compound, space group, functional, result
Nb₃NiN, Cmcm, DFT (r2SCAN), plasma frequency 3.41 eV; rms Fermi velocity 2.38 ×10⁵ m/s; resistivity times mean free path 11.4 ×10⁻¹⁶ Ω m²; lowest plasma frequency 2.89 eV; highest plasma frequency 3.82 eV; resistivity times mean free path along best axis 8.91 ×10⁻¹⁶ Ω m²
Er₄Ir₇Ge₆, Im-3m, DFT (r2SCAN), plasma frequency 2.59 eV; rms Fermi velocity 3.82 ×10⁵ m/s; resistivity times mean free path 30.2 ×10⁻¹⁶ Ω m²
Sc₅Ge₃S, P6₃/mcm, DFT (r2SCAN), plasma frequency 1.71 eV; rms Fermi velocity 1.88 ×10⁵ m/s; resistivity times mean free path 35.0 ×10⁻¹⁶ Ω m²; lowest plasma frequency 1.69 eV; highest plasma frequency 1.75 eV; resistivity times mean free path along best axis 28.5 ×10⁻¹⁶ Ω m²
Sc₅Co₂PdIn₂, P4/mbm, DFT (r2SCAN), plasma frequency 2.47 eV; rms Fermi velocity 2.81 ×10⁵ m/s; resistivity times mean free path 26.4 ×10⁻¹⁶ Ω m²; lowest plasma frequency 2.10 eV; highest plasma frequency 3.08 eV; resistivity times mean free path along best axis 21.4 ×10⁻¹⁶ Ω m²
La₆NiAs₂, P-62m, r2SCAN+rVV10, plasma frequency 1.55 eV; rms Fermi velocity 1.63 ×10⁵ m/s; resistivity times mean free path 36.1 ×10⁻¹⁶ Ω m²; lowest plasma frequency 1.49 eV; highest plasma frequency 1.66 eV; resistivity times mean free path along best axis 30.7 ×10⁻¹⁶ Ω m²
Sr₂MgPt₄Ga₃, P-4m2, DFT (r2SCAN), plasma frequency 3.75 eV; rms Fermi velocity 5.13 ×10⁵ m/s; resistivity times mean free path 19.4 ×10⁻¹⁶ Ω m²; lowest plasma frequency 3.70 eV; highest plasma frequency 3.77 eV; resistivity times mean free path along best axis 17.5 ×10⁻¹⁶ Ω m²
Sr₂Ag₃In₄Al, P-4m2, DFT (r2SCAN), plasma frequency 5.20 eV; rms Fermi velocity 7.87 ×10⁵ m/s; resistivity times mean free path 14.7 ×10⁻¹⁶ Ω m²; lowest plasma frequency 4.21 eV; highest plasma frequency 5.63 eV; resistivity times mean free path along best axis 12.3 ×10⁻¹⁶ Ω m²
NiZn, C2/m, DFT (r2SCAN), plasma frequency 5.67 eV; rms Fermi velocity 5.50 ×10⁵ m/s; resistivity times mean free path 9.08 ×10⁻¹⁶ Ω m²; lowest plasma frequency 5.18 eV; highest plasma frequency 6.49 eV; resistivity times mean free path along best axis 7.95 ×10⁻¹⁶ Ω m²